Simulation summary

Within r²SCAN, K3NpO4(O2)2 (P21/c) is found to have a ΔEf of -1.77 eV per atom.
Within r²SCAN, La6Co2Ga (Immm) is found to have a magnetic moment per atom of 0.00 μ_B/atom.
Within r²SCAN, ThP4O12 (P-1) is found to have a rate of change of the band gap with pressure of 84.9 meV/GPa, a calculated band-gap deformation potential dE_g/d ln V of -4.13 eV and a bulk modulus of elasticity of 48.7 GPa.
A-site-ordered perovskite HoCu3Mn4O12 was studied in r²SCAN+U (remark: 4f levels left out), where its total magnetization excluding 4f moments equals 10.00 μB per formula unit, its magnetization excluding 4f moments equals 0.61 T and its percentage spin polarisation at EF without 4f moments equals 100.
Within r²SCAN+U, NpZrO3 (Pmc21) is found to have a nearest-neighbour Zr–O distance of 2.12 Å and a nearest-neighbour Np–O distance of 2.26 Å.
Sc4Ru3Rh (I4/mmm) was studied in r²SCAN, where its number of 3d electrons per scandium atom in filled states equals 1.8, its EF-referenced center of mass of the occupied Sc 3d partial DOS equals -1.93 eV, its number of 4d electrons per ruthenium atom in filled states equals 7.6, its EF-referenced center of mass of the occupied Ru 4d partial DOS equals -1.69 eV, its number of 4d electrons per rhodium atom in filled states equals 8.4 and its EF-referenced center of mass of the occupied Rh 4d partial DOS equals -2.44 eV.
Within HSE, beta-GaN is found to have a calculated Eg of 3.00 eV. Experimentally, it has a band gap of 3.24 eV (zincblende, 300 K, direct).
Within r²SCAN, CoIr2 (Cmcm) is found to have a logarithmic volume derivative of the magnetic moment of 1.35 and a bulk modulus of elasticity of 297 GPa.
Ti3Bi2 (R-3m) was studied in r²SCAN, where its density of states at the Fermi energy including spin-orbit interaction equals 0.53 per eV per atom.
Lu2Co2Pb (Cmmm) was studied in r²SCAN, where its number of 5d electrons per lutetium atom in filled states equals 2.2, its EF-referenced center of mass of the occupied Lu 5d partial DOS equals -2.40 eV, its number of 4f electrons per lutetium atom in filled states equals 14, its EF-referenced center of mass of the occupied Lu 4f partial DOS equals -4.94 eV, its number of 3d electrons per cobalt atom in filled states equals 7.8 and its EF-referenced center of mass of the occupied Co 3d partial DOS equals -2.39 eV.
Within r²SCAN, K2Be(SeO4)2·2H2O (P21/c) is found to have a shear modulus G of 13.2 GPa, an elastic modulus (E) of 34.0 GPa, a Poisson ratio of 0.28, a density of 2.69 g/cc, a bulk modulus of elasticity of 26.0 GPa and an AU of 0.81.
SrNi6Si4 (P-6m2) was studied in r²SCAN, where its DOS(EF) equals 0.45 per eV per atom.
MgNiAu6 (P4/mmm) was studied in r²SCAN, where its magnitude of CQ(Ni) equals 2.53 MHz and its Ni NQR frequency ν_NQR (highest line) equals 1.26 MHz.
Within r²SCAN+rVV10, RbNpI2Br6 (P-1) is found to have a magnitude of CQ(I) of 2153 MHz and an I NQR frequency ν_NQR (highest line) of 645 MHz.
Within r²SCAN, Ca2Co3Ir2B4 (Fmmm) is found to have a mean Bader charge on calcium atoms of 1.39 e, a mean Bader charge on cobalt atoms of -0.08 e, a mean Bader charge on iridium atoms of -0.64 e and a mean Bader charge on boron atoms of -0.31 e.
Within r²SCAN, EuGa2Sb2O7 (R32) is found to have a mean Bader charge on europium atoms of 1.75 e, a mean Bader charge on gallium atoms of 1.93 e, a mean Bader charge on antimony atoms of 1.84 e and a mean Bader charge on oxygen atoms of -1.33 e.